1. YIrGe2 (space group No. 63): PBEsol density 9.311 g/cm^3, average nearest-neighbor distance 2.571 Å, cell parameter a 4.115 Å, lattice parameter b 16.86 Å, lattice parameter c 4.385 Å, average nearest-neighbor distance at the 5-coordinate Ir site 2.446 Å
2. In2GaP3 (space group C2/m): PBEsol density 5.478 g/cm^3, average nearest-neighbor distance 2.447 Å, cell parameter a 5.585 Å, lattice parameter b 5.313 Å, lattice parameter c 16.05 Å, β angle of the conventional unit cell 93.11 degrees
3. Zn2HfSiO6 (space group R3): r²SCAN density 7.116 g/cm^3, average nearest-neighbor distance 1.868 Å, cell parameter a 5.059 Å, lattice parameter c 27.38 Å, average nearest-neighbor distance at the 6-coordinate Si site 1.838 Å
4. Mg2Y3In (space group No. 65): PBEsol density 4.566 g/cm^3, average nearest-neighbor distance 3.214 Å, cell parameter a 5.258 Å, lattice parameter b 15.88 Å, lattice parameter c 3.747 Å, d_avg (Y site to first-shell neighbours) 3.334 Å